crystal & space group & method & result \\
\hline
MgKCsCl$_{4}$ & No. 11 & r2SCAN+SOC & spin-splitting energy ΔE (VB) 0.00 meV; VB spin-splitting coefficient α 0.00 eV Å; SOC-induced conduction-band spin splitting 0.00 meV; spin-splitting coefficient α for conduction electrons 0.00 eV Å \\
RbNa3S2 & C2/m & r2SCAN+SOC & spin-splitting energy ΔE (VB) 0.00 meV; VB spin-splitting coefficient α 0.00 eV Å; SOC-induced conduction-band spin splitting 0.00 meV; spin-splitting coefficient α for conduction electrons 0.00 eV Å \\
C$_{18}$H$_{6}$F$_{10}$ & No. 2 & r2SCAN+SOC & spin-splitting energy ΔE (VB) 0.00 meV; VB spin-splitting coefficient α 0.00 eV Å; SOC-induced conduction-band spin splitting 0.00 meV; spin-splitting coefficient α for conduction electrons 0.00 eV Å \\
Bi$_3$AlMo$_2$O$_{12}$ & C2/c & r2SCAN+SOC & spin-splitting energy ΔE (VB) 0.00 meV; VB spin-splitting coefficient α 0.00 eV Å; SOC-induced conduction-band spin splitting 0.00 meV; spin-splitting coefficient α for conduction electrons 0.00 eV Å \\
Tl2GeTeO6 & R3 & r2SCAN+SOC & spin-splitting energy ΔE (VB) 0.00 meV; SOC-induced conduction-band spin splitting 5 meV; spin-splitting coefficient α for conduction electrons 0.16 eV Å \\
RbNaPtCl6 & P312 & r2SCAN+SOC & spin-splitting energy ΔE (VB) 78 meV; SOC-induced conduction-band spin splitting 7 meV \\
SbP$_{3}$Se$_{9}$ & No. 9 & r2SCAN+SOC & spin-splitting energy ΔE (VB) 31 meV; SOC-induced conduction-band spin splitting 64 meV \\
HfNaCsO$_{3}$ & No. 63 & r2SCAN+SOC & spin-splitting energy ΔE (VB) 0.00 meV; VB spin-splitting coefficient α 0.00 eV Å; SOC-induced conduction-band spin splitting 0.00 meV; spin-splitting coefficient α for conduction electrons 0.00 eV Å \\